DFT results

When Cu<sub>2</sub>AuTi (#225) is calculated with OFR2 (remark: doubtful: the cell and its end members may not have kept one structure), the ΔH<sub>mix</sub> relative to AuCu (P4/mmm) and TiCu (P4/mmm) is -151.7 meV per atom.